With ωB97X-D3(BJ), we obtain for gaseous S(OiPr)2⁺ (doublet, cation of: diisopropoxosulfur) a shortest S–O bond length (central atom to ligand) of 1.527 Å, a longest S–O distance from the central atom to a ligand of 1.554 Å and an angle between two S–O bonds of 105 deg.